At the DFT (r2SCAN) level, PtAuZn2 (space group I4/mmm) shows a N(E_F) of 0.33 per eV per atom.

At the DFT (r2SCAN) level, Sc5ZrIr4 (space group P4/mmm) shows a N(E_F) of 0.54 per eV per atom.

At the DFT (r2SCAN) level, Pt2Zn11 (space group I-43m) shows a N(E_F) of 0.11 per eV per atom.

At the DFT (r2SCAN) level, CuAg2Zn6 (space group C2/c) shows a N(E_F) of 0.21 per eV per atom.

According to DFT (r2SCAN), ZrPtAgIn (space group F-43m) has a N(E_F) of 0.33 per eV per atom.

At the DFT (r2SCAN) level, La2Mg4RuCu (space group Amm2) shows a N(E_F) of 0.72 per eV per atom.

At the r2SCAN+rVV10 level, Sn6AsTe3S2 (space group C2/m) shows a N(E_F) of 0.30 per eV per atom.

According to DFT (r2SCAN), LaAu4Al8Si (space group I4/mmm) has a N(E_F) of 0.25 per eV per atom.

According to r2SCAN+U, Np2SnF11 (space group Ibam) has a N(E_F) of 0.44 per eV per atom.

According to DFT (r2SCAN), CrRh2Zn (space group P4/mmm) has a N(E_F) of 0.58 per eV per atom.

According to DFT (r2SCAN), ZnSiAs2 (space group R3m) has a N(E_F) of 0.094 per eV per atom.

According to DFT (r2SCAN), Ti6Ir5Pd (space group C2/m) has a N(E_F) of 0.59 per eV per atom.

At the DFT (r2SCAN) level, fluorite-type AuGa2 shows a N(E_F) of 0.28 per eV per atom.

According to DFT (r2SCAN), Ti10PdSb5 (space group I422) has a N(E_F) of 0.60 per eV per atom.

At the DFT (r2SCAN) level, Cu3PO4 (space group I-42m) shows a N(E_F) of 0.096 per eV per atom.

According to DFT (r2SCAN), Ba3RhC4 (space group C2/m) has a N(E_F) of 0.41 per eV per atom.

At the r2SCAN+rVV10 level, Ag2MgAlSe4 (space group I-4) shows a N(E_F) of 0.92 per eV per atom.

At the r2SCAN+rVV10 level, RhBi3Te (space group P21/m) shows a N(E_F) of 0.51 per eV per atom.

According to DFT (r2SCAN), La4Zn3In (space group R-3m) has a N(E_F) of 1.20 per eV per atom.

According to DFT (r2SCAN), YScP (space group I4/mmm) has a N(E_F) of 1.01 per eV per atom.

At the DFT (r2SCAN) level, LaFe2Si2 (space group I4/mmm) shows a N(E_F) of 0.53 per eV per atom.

According to DFT (r2SCAN), Sc2CuZn (space group P4/mmm) has a N(E_F) of 0.65 per eV per atom.

At the DFT (r2SCAN) level, SrMn2Pt3 (space group P6/mmm) shows a N(E_F) of 0.53 per eV per atom.

At the DFT (r2SCAN) level, Ti4Rh5Al (space group P4/mmm) shows a N(E_F) of 1.01 per eV per atom.